Computed values

HSE03 predicts that YSAt (P2₁/m, monoclinic) (fixed BiSAt cell) has a calculated direct gap E_g,dir of 3.717 eV.